Q: What does hybrid DFT (HSE06) give for Pb12Bi2Se15 (R-3m, no. 166)?
A: The Nv*K* (electrons, HSE06) is 1.8, the minimum eigenvalue of the electron effective mass tensor at the HSE06 level is 0.36 m₀, the HSE06 conduction-band effective mass in the heavy-mass direction is 2.91 m₀, the minimum vertical separation between the two lowest conduction bands near the CBM (HSE06) is 0.05 eV, the assured electron complexity factor (HSE06) is 1.8 and the assured electron density-of-states effective mass (HSE06) is 0.73 m₀.